trigonal CuAsS (space group P-3m1, trigonal), fixed CuAsSe cell by DFT (r2SCAN) (remark: without LO-TO splitting) → highest Γ-point phonon frequency 333 cm^-1
trigonal Mg2CdZn3O6 (space group P3m1, trigonal) by DFT-PBEsol (remark: without LO-TO splitting) → highest Γ-point phonon frequency 606 cm^-1
Cs2KAsF6 (space group Fm-3m) by DFT (r2SCAN) (remark: without LO-TO splitting) → highest Γ-point phonon frequency 479 cm^-1
hexagonal ScAgO2 (space group P63/mmc, hexagonal), (0001)-plane biaxial strain: +1% by DFT-PBEsol (remark: without LO-TO splitting) → highest Γ-point phonon frequency 668 cm^-1
TiPtAl (space group P63/mmc) by SevenNet-0 (machine-learned potential) (remark: without LO-TO splitting) → highest Γ-point phonon frequency 285 cm^-1
tetragonal PtPdGe4 (space group P4/mmm, tetragonal) by DFT-PBEsol (remark: without LO-TO splitting) → highest Γ-point phonon frequency 207 cm^-1
rhombohedral CaB2GeO6 (space group R-3, rhombohedral) by DFT-PBEsol (remark: without LO-TO splitting) → highest Γ-point phonon frequency 1226 cm^-1
TaPd2Ni (space group P4/mmm) by DFT (r2SCAN) (remark: without LO-TO splitting) → highest Γ-point phonon frequency 221 cm^-1
phi-AgIn2 (space group I4/mcm, tetragonal), P = 2 GPa by DFT (r2SCAN) (remark: without LO-TO splitting) → highest Γ-point phonon frequency 176 cm^-1
hexagonal Mg3Zn2Ag3 (space group P-62m, hexagonal) by DFT-PBEsol (remark: without LO-TO splitting) → highest Γ-point phonon frequency 271 cm^-1
tetragonal CaCo2SiSn (space group I4mm, tetragonal) by HISS (remark: without LO-TO splitting) → highest Γ-point phonon frequency 420 cm^-1
trigonal RaAlO6I (space group P312, trigonal) by PET-MAD-S 1.6 (machine-learned potential) (remark: without LO-TO splitting) → highest Γ-point phonon frequency 683 cm^-1
SrZrF6 (space group Fm-3m) by DFT-PBEsol (remark: without LO-TO splitting) → highest Γ-point phonon frequency 611 cm^-1
Cu2NbAs2 (space group P-3m1) by MACE-MPA-0 (machine-learned potential) (remark: without LO-TO splitting) → highest Γ-point phonon frequency 236 cm^-1
Cd5HgSe4Te2 (space group P3m1), +4.5% uniaxial strain along [11-20] by DFT-PBEsol (remark: without LO-TO splitting) → highest Γ-point phonon frequency 188 cm^-1
rhombohedral Cd4SSe2Te (space group R3m, rhombohedral), (10-10)-plane biaxial strain: +1% by DFT-PBEsol (remark: without LO-TO splitting) → highest Γ-point phonon frequency 267 cm^-1